r2SCAN gives Pd12In3Bi (P4/mmm) a reflectivity for light of wavelength 450 nm of 63 %, a reflectivity for light of wavelength 550 nm of 64 %, a reflectivity for light of wavelength 633 nm of 64 % and a reflectivity for light of wavelength 650 nm of 65 %.